Simulation summary

formula & symmetry & method & remark & net magnetic moment μ [Bohr magnetons per atom] \\
\hline
stannite CdCu2GeTe4 & - & r2SCAN+rVV10 & - & 0.00 \\
La4O4SeS2 & Amm2 & r2SCAN & - & 0.00 \\
WTi7N8 & Fm-3m & r2SCAN+rVV10 & - & 0.00 \\
ordered TiGe0.5Si1.5 & C222_1 & r2SCAN & - & 0.00 \\
Al2ZrSi & I-4m2 & r2SCAN & - & 0.00 \\
YMnIr & Imma & r2SCAN & - & 0.00 \\
VSbO5 & Pnma & r2SCAN+U & - & 0.00 \\
In5KS8 & C2/m & r2SCAN+rVV10 & - & 0.00 \\
Zn6Au4Ba & P-6m2 & r2SCAN & - & 0.00 \\
Zn4Pt2Na & P4_2/mnm & r2SCAN & - & 0.00 \\
Zr6C2N & P4_2/mnm & r2SCAN & - & 0.00 \\
Nb3Ge2 & P4/mbm & r2SCAN+rVV10 & - & 0.00 \\
FeIn8P7F48 & P1 & PBE0 & the magnetic order is undecided & 0.08 \\
MnGa2O4 (manganese gallate) & Fd-3m & r2SCAN+rVV10 & - & 0.00 \\
ordered HgTe0.5S0.5 & R3m & r2SCAN+rVV10 & - & 0.00 \\
In7Mg16SbP8N32 & Cm & r2SCANh & - & 0.00 \\
Al3AgAs2Se2 & P-4m2 & r2SCAN+rVV10 & - & 0.00 \\
grattarolaite (Fe3O7P) & R3m & r2SCAN+U & - & 0.00 \\
ScCu4Zn8 & I4/mmm & r2SCAN & - & 0.00 \\
Pd5Ca6 & Immm & r2SCAN-L & - & 0.00 \\
Mg2CaF6 & C2/m & r2SCAN & - & 0.00 \\
GaSr3Ge3 & C2/m & r2SCAN & - & 0.00 \\
Zn3FeZr4 & P4/mmm & r2SCAN & the magnetic order is undecided & 0.00 \\
W12RhSc11O48 & P2/m & r2SCAN+U & - & 0.00 \\